## adsorbed O₃ on rutile SnO₂(110) after fluorination to 4.7 terminal plus 4.7 bridging F per nm², 0.78 intact molecules per nm²
r²SCAN+rVV10 results
shortest nonbonded distance from adsorbate O to surface Sn: 3.29 Å
largest change in O-O bond length on adsorption: 0.002 Å